Calculated properties

Calculations on the calcium-sulfur pair (Ca_Al–S_N) in w-aluminum nitride (charge +1, spin 1/2, about Cs symmetry, nucleus: Al with 4 N at 1.86 to 1.90 Å, 1.9 Å from the atom with the most spin, mean of 2 alike) with DD-PBE0 on HSE06 geometries (remark: the sign means little, as η is near 1) yield an e²qQ/h of ²⁷Al of 5.74 MHz.

With optB88-vdW//rev-vdW-DF2, we obtain for *CH3C(CH2)N → *CH2C(CH2)N + *H on NiAl(100) (Al-terminated) (remark: the same calculation in rev-vdW-DF2 missed its lab check) an activation energy from the adsorbed reactant of 0.84 eV.

With DD-PBE0 on HSE06 geometries, we obtain for the magnesium-niobium pair (Mg_Hf–Nb_Hf) in monoclinic hafnium oxide (charge -2, spin 1/2, about C1 symmetry, nucleus: Hf with 7 O at 2.06 to 2.27 Å, 3.28 Å from the atom with the most spin) (remark: hardly checked against measurements for such a metal; the isotropic part lacks core polarization) a ¹⁷⁷Hf isotropic hyperfine parameter a_iso of 9.89 MHz and an axial part (A∥ − A_iso)/2 of the ¹⁷⁷Hf hyperfine tensor of 0.27 MHz.

With rev-vdW-DF2//r2SCAN+rVV10, we obtain for NH2 on fluorinated bixbyite In2O3(111) (10.1 F/nm²) (coverage 0.56 per nm², intact) (remark: not checked against measurements; a self-trapped state could be lower; the gap nearly closes, so it's sensitive to the cell and method; one of several forms of this termination; a bond of the surface opens) an adsorption energy E_ads (negative = exothermic) of -1.75 eV.

With ωB97X-D3(BJ), we obtain for the reactant complex of the gas-phase protolysis Ni(EtCp)2 + HCOOH → Ni(EtCp)(HCOO) + EtCpH (triplet; EtCpH: 1-ethylcyclopentadiene) a molar entropy at 298 K and 1 bar referenced to the isolated reactants of -151.3 J/(mol K), a net charge of the first reactant fragment from Hirshfeld population analysis of 0.05 e and an integrated spin density on the atoms of reactant 1 of 1.99.

With DFT (r2SCAN), we obtain for Ru replacing Ni at the (111) twin boundary in NiSi with the MnP structure (substituting on the most compressed Ni site, one solute atom per 1.14 nm²) (remark: not checked against measurements) an E_seg vs. substitutional solute in bulk NiSi (E_seg < 0: segregation favored) of 0.17 eV.

Calculations on interstitial oxygen near the interface between amorphous Al2O3 and the underlying amorphous In3GaZn2O8 (1.3 Å into the amorphous Al2O3 from interface 1, bonded to 2 O at charge +2, bonded to 3 Al at charge -2) with hybrid DFT (HSE06) (remark: one site in one model; the defect moves or rebonds away from this site; its depth differs with its charge) yield a net spin moment, q = -2 of 0.00 Bohr magnetons, a nearest-neighbour distance of the O atom (O–Al), q = -2 of 1.735 Å and an IAO atomic charge of O for the defect in charge state -2 of -0.90 e.

With RPBE on r2SCAN geometries, we obtain for a vanadium-on-titanium substitution in titanium trialuminide [I4/mmm] (remark: not checked against measurements) a heat of solution of vanadium (references: bulk V and bulk Ti) of 0.47 eV.

With DFT (PBEsol), we obtain for a single Ti adatom on the bare wurtzite ZnO(10-10) surface (including any reaction with the surface) (remark: the same calculation in r2SCAN+rVV10 missed its lab check; may include a change of the surface itself; an atom lies within the surface; it reacts with the surface, and a lower structure may well be missing) an energy released on adsorbing a free atom from vacuum (positive if exothermic) of 8.59 eV.

Calculations on the band of the rock of CH3 bonded to C (the higher in wavenumber of 2 such; 2 modes per cell) at the reacting site after the step O-H* + Hf(MeCp)2Me(OMe) → O-Hf(MeCp)2Me* + MeOH on α-cristobalite SiO2(101) with 4.9 single silanols per nm² (1.6 nm² cell) with r2SCAN+rVV10 (remark: not checked against measurements; the product may have lower forms) yield an IR intensity per cell from the dynamic dipole normal to the surface of 49 km/mol.

Calculations on the recoil ejection of H from the surface of initially bare Mo(110), then modified (added H: 3.6 per nm²) (kick along the outward normal to the H atom, which has 3 H-Mo bonds to the surface and is outermost, 0.84 nm² cell at 0 K, one trajectory after a recoil of 3.306 eV) with r2SCAN molecular dynamics yield a net potential-energy increase ΔEp after 2.19 fs of 0.49 eV, a net potential-energy increase ΔEp after 4.71 fs of 1.47 eV, a net potential-energy increase ΔEp after 7.39 fs of 2.26 eV, a net potential-energy increase ΔEp after 11.99 fs of 2.83 eV and a net potential-energy increase ΔEp after 18.72 fs of 3.06 eV.

With harmonic transition-state theory on RPBE//rev-vdW-DF2, we obtain for Al(C2H5)2Cl* dissociation into Al(C2H5)Cl* and C2H5* on the Al/Ru-terminated RuAl(110) surface a 200 °C forward rate constant, log10(k/s⁻¹) of 12.0, a 300 °C forward rate constant, log10(k/s⁻¹) of 12.2, a 400 °C forward rate constant, log10(k/s⁻¹) of 12.4, a lg(k_rev/s⁻¹) at 300 °C, site-normalised, unit coverages of 10.3 and a log10 γ at 300 °C, γ = reaction probability per gas-surface collision of -0.5.

Calculations on an N atom (in a molecule with no bond to the surface; bonded to 2 C and Ta; N-C 1.44 to 1.45 Å, N-Ta 2.04 Å; one of 4 alike) of intact adsorbed Ta(NMe2)5 on Si(100)-(2×1), with one H on each dimer atom (coverage 0.85 per nm²) with PBEsol ΔSCF on r2SCAN+rVV10 geometries (remark: not checked against measurements) yield a N 1s binding energy shift with respect to N bonded to 2 C and Ta in gaseous pentakis(dimethylamido)tantalum, average of 4 such atoms of -0.86 eV.

With r2SCAN+rVV10 with HSE06 band edges, we obtain for an iridium-on-aluminum substitution (Ir_Al) in ordered In0.75Al0.25As [P-43m] (an ordered alloy, with the pure elements as reservoirs) (remark: not checked against measurements) a defect formation energy with EF halfway between the VBM and CBM of 2.77 eV and a ground-state defect charge for EF − EV = Eg/2 of 1 e.

Calculations on the reaction N-Ta(NtBu)(NEt2)2* + NH3 + NH3 → N-Ta(NtBu)(NH2)(NEt2)* + HNEt2 + NH3 (co-reactant's ligand exchange; following N-H* + Ta(NtBu)(NEt2)3 → N-Ta(NtBu)(NEt2)2* + HNEt2; the grafted Ta is bonded to one NH of the surface) on β-Si3N4(0001) terminated with 6.0 NH2 and 6.0 NH groups per nm² (1.50 nm² cell) with r2SCAN+rVV10 yield a slab HOMO energy vs. vacuum after reaction (any gas-phase product removed) of -4.61 eV, a position of the reacted slab's lowest empty electronic state relative to E_vac after release of any product gas of -0.91 eV and a change in outward dipole moment per cell from the pre-reaction to the post-reaction surface (any gaseous product removed) of -0.28 e Å.

Calculations on the reaction Si-O + HBr → Si-Br + H-O of one molecule with one Si-O bond in amorphous SiOCN with 11% H (modelled as Si40O40N18C10H14) (mean over 3 typical bonds) with r2SCAN on r2SCAN+rVV10 geometries (remark: the same calculation in r2SCAN+rVV10 missed its lab check on reaction energies; the glass is a bond-switching model; many such bonds gave no path; at some sites the attacked bond doesn't fully break) yield an energy change on reaction, starting from the free gas and the gas-free glass (negative when favoured) of 1.96 eV.

Calculations on an O dangling bond (backed by one Si) near the interface of SiO2 on 3C-SiC(001) (3.6 Å into the amorphous SiO2 from interface 1, Fermi level at the VBM of 3C-SiC, against H2 molecules) with DFT (r2SCAN) (remark: one site in one model; its depth differs with its charge; not checked against measurements) yield a defect formation energy from the H-passivated site, charge state -1 of 3.99 eV.

Calculations on interstitial Ga near the a-SiO2/a-InGaZnO4 interface (model 2) (2.3 Å into the amorphous SiO2 from interface 2, bonded to 4 O at charge +3, bonded to 1 O at charge +1) with TASK (remark: one site in one model; a metastable level in HSE06; its depth differs with its charge; the same calculation in HSE06 missed its lab check) yield an ε(+2/+1) − E_VBM, a-InGaZnO4 of 1.28 eV.

With DFT (r2SCAN), we obtain for the 42 Zn atoms in amorphous oxide with a metal composition of In:Ga:Zn = 1:3:6 (defect-free, quenched sample 7) (remark: not checked against measurements; a learned potential made the glass) a mean Zn 1s core-level binding-energy shift in the initial-state approximation for the 38 sites bonded to 4 O, with respect to the mean of all Zn sites of 0.00 eV and a mean Zn 1s core-level binding-energy shift in the initial-state approximation for the 3 sites bonded to 5 O, with respect to the mean of all Zn sites of -0.16 eV.

Calculations on interstitial Cu in MgO [Fm-3m] (charge +2, 1 unpaired electron, no free-carrier scattering, 1e20 defects/cm³, 300 K, relaxation-time approximation) with PBEsol (partly with r2SCAN force constants) + T-matrix and Boltzmann transport (remark: the same calculation in r2SCAN missed its lab check on dopants that give free carriers; the defect's scattering is probably a little low; leaves out scattering by the defect's spin or reorientation; may not be converged in the phonon mesh; rough, as an atom is too loosely held to be harmonic; sensitive to a small gap between the defect's levels) yield a cut-off frequency below which phonon modes account for 50% of the lattice heat conduction of 6.6 THz and a phonon mean free path ℓ at which the normalised accumulated κ is 50% of 17 nm.

With ωB97M-V/SMD//B3LYP-D4 with 12 explicit outer waters and a learned potential's vibrations, we obtain for the aqueous conversion of [Sn(NO3)2(H2O)2] (pentagonal pyramidal, singlet, ligand bound by 4 O) to [Sn(NO3)2(H2O)3] (square pyramidal, singlet, ligand bound by 2 O) (balanced by liquid water; ligand, in any protonation state: nitrate) (remark: not checked against measurements; unsure by about 10 kJ/mol) a change in standard Gibbs free energy at 25 °C of 7.0 kJ/mol.

Calculations on the niobium-vacancy pair (Nb_Zr–V_O) in monoclinic zirconia (charge +2, spin 1/2, on the O site with 3 Zr at a mean 2.09 Å, about C1 symmetry, nucleus: O with 3 Zr at 2.07 to 2.11 Å, 3.64 Å from the atom with the most spin) with hybrid DFT (HSE06) yield a spin-up minus spin-down p occupation in the atom's PAW sphere of 0.005 electrons.

Calculations on Al on B's site in h-BN [P63/mmc] (at the measured lattice, charge -1, spin 1/2, about Cs symmetry, nucleus: B with 3 N at 1.44 to 1.45 Å, 2.53 Å from the atom with the most spin, mean of 2 alike) with DD-PBE0 on HSE06 geometries (remark: this charge is never the stable one) yield an isotropic component of the boron-11 hyperfine interaction of -0.65 MHz, a ¹¹B anisotropic hyperfine constant b (A∥ = a + 2b) of 1.41 MHz, an e²qQ/h for ¹¹B of 3.65 MHz and a N↑ − N↓ in the atom's Voronoi cell of 0.023 electrons.

With r2SCAN with semicore states, we obtain for an In atom (bonded to 6 O at 2.16 to 2.31 Å) in amorphous indium-zinc oxide (1:5 In:Zn) (defect-free, quenched sample 3) (remark: such values missed their lab check, which had only other elements; a learned potential made the glass) a ¹¹⁵In quadrupole coupling C_Q (eQV_zz/h) of 187 MHz.